Simulation summary

LiHgAs [#70] | DFT-r2SCAN | convex hull distance ΔE$_{hull}$ 0.0 meV per atom | cohesion energy 2.03 eV atom⁻¹ | theoretical density 6.58 g cm⁻³ | formation energy with SOC -0.405 eV atom⁻¹
Na$_{5}$InGe$_{2}$ [#11] | DFT-r2SCAN | ⟨V$_{Bader}$⟩(Na) 12.2 Å^3 | ⟨V$_{Bader}$⟩(In) 45.5 Å^3 | ⟨V$_{Bader}$⟩(Ge) 58.1 Å^3
Ca$_{3}$NbO$_{6}$ [#148] | DFT-r2SCAN | normalized volume derivative of the magnetic moment, (V/M)(dM/dV) 0.19 | bulk modulus −V(∂P/∂V) 109 GPa
Sc$_{3}$Zr$_{2}$Al$_{3}$ [#71] | DFT-r2SCAN | zz component of the Zr electric-field-gradient tensor in its principal axis system 2.95 ×10²¹ V/m² | (V$_{xx}$ − V$_{yy}$)/V$_{zz}$ at the Zr site 0.26 | Zr NQCC (absolute value) 12.6 MHz | highest NQR transition frequency for Zr 3.72 MHz